DFT results

ruthenium substituted on the Cu sublattice at the symmetric (112)[1-10] tilt grain boundary in θ-CuAl2, 1.21 solute atoms per nm²
functional: r²SCAN
remark: not checked against measurements; may include another fault beside the boundary; a lower structure may exist
segregation energy from the same sort of site in bulk CuAl2 (negative if bound) at the most stable site: -0.90 eV